Simulation summary

BaPt3Ag2 (P6/mmm) | r2SCAN meta-GGA | real part of the relative permittivity at 633 nm: -0.62 | absorptive part ε2 of the complex permittivity for 633 nm light: 25
half-Heusler NbCoGe | r2SCAN meta-GGA | average net Bader charge per Nb atom: 1.28 e | average net Bader charge per Co atom: -0.83 e | average net Bader charge per Ge atom: -0.45 e